DFT results

With B3LYP-D4/C-PCM with no outer waters, we obtain for aqueous [NiCl(H2O)5]⁺ (octahedral, triplet) a bond length from Ni to Cl of 2.362 Å, a shortest bond length from Ni to water of 2.101 Å and a longest bond length from Ni to water of 2.109 Å.